Q: What does PET-OMAD-S (machine-learned potential) give for NbSiC2 (space group P3m1, No. 156) (ordered P3m1 structure with 25% unlike-atom pairs)?
A: The energy relative to the P63mc order is -73.89 meV/atom.

Q: What does DFT (PBE) give for TaSiC2 (space group P3m1, No. 156) (ordered P3m1 structure with 38% unlike-atom pairs) (remark: doubtful: it includes the strain energy of another functional's geometry)?
A: The energy relative to the P63mc order is -39.54 meV/atom.

Q: What does RPBE give for TaSSe (space group P-3m1, No. 164) (ordered P-3m1 structure with 10% unlike-atom pairs) (remark: doubtful: it includes the strain energy of another functional's geometry)?
A: The energy relative to the P63mc order is -1.944 meV/atom.

Q: What does optB86b-vdW give for WSeTe (space group P-6m2) (remark: doubtful: it includes the strain energy of another functional's geometry)?
A: The energy relative to the P63mc order is 4.421 meV/atom.

Q: What does DFT (PBE) give for ZrSiC2 (space group P3m1, No. 156) (ordered P3m1 structure with 38% unlike-atom pairs)?
A: The energy relative to the P63mc order is -14.27 meV/atom.

Q: What does MACE-MPA-0 (machine-learned potential) give for TiSiC2 (space group P3m1, No. 156) (ordered P3m1 structure with 25% unlike-atom pairs)?
A: The energy relative to the P63mc order is -20.54 meV/atom.

Task: estimate the r2SCAN meta-GGA result for HgMgSe2 (space group P3m1, No. 156) (ordered P3m1 structure with 38% unlike-atom pairs).
Answer: energy relative to the P63mc order -3.592 meV/atom

Task: estimate the DFT (PBE) result for MgCdSe2 (space group P3m1, No. 156) (ordered P3m1 structure with 25% unlike-atom pairs).
Answer: energy relative to the P63mc order -1.300 meV/atom

Q: What does PET-MAD-S 1.6+D3(BJ) (machine-learned potential) give for Ga3PAs2 (space group P3m1, No. 156) (ordered P3m1 structure with 33% unlike-atom pairs)?
A: The energy relative to the P63mc order is -0.144 meV/atom.

Task: estimate the DFT (PBE) result for MgZn2O3 (space group P3m1) (P3m1 order with 17% unlike pairs).
Answer: energy relative to the P63mc order 2.150 meV/atom